Simulation summary

β-gallia (space group C2/m), Cl-for-O substitution paired with a Li-for-Ga substitution, charge +1, spin 1, on the Ga site with 4 O at a mean 1.84 Å and the O site with 3 Ga at a mean 1.91 Å, about Cs symmetry, nucleus: Ga with 4 O at 1.82 to 1.89 Å, 1.89 Å from the atom with the most spin, mean of 2 alike by DD-PBE0 on HSE06 geometries (remark: the isotropic part lacks core polarization) -> A_iso(⁶⁹Ga) -36.3 MHz, axial hyperfine coupling constant b of ⁶⁹Ga (with A∥ = a + 2b) 0.63 MHz
wurtzite gallium(III) nitride, B-for-Ga substitution paired with a Mn-for-Ga substitution, charge +2, spin 1, about Cs symmetry, nucleus: Ga with 4 N at 1.93 to 2.02 Å, 3.2 Å from the atom with the most spin, mean of 2 alike by HSE06 hybrid DFT (remark: the isotropic part lacks core polarization) -> A_iso(⁶⁹Ga) 20.5 MHz, axial hyperfine coupling constant b of ⁶⁹Ga (with A∥ = a + 2b) 1.51 MHz